First-principles data

DFT-PBE gives Ag1 Na2 Sn1 (space group P6_3/mmc) (+2.25% uniaxial strain along [0001]) an average Poisson strain of -0.254 %.

DFT-PBEsol gives Co3 Fe3 Pt2 (space group Pmmm) (+1.5% uniaxial strain along [100]) (remark: doubtful) an average Poisson strain of -0.598 %.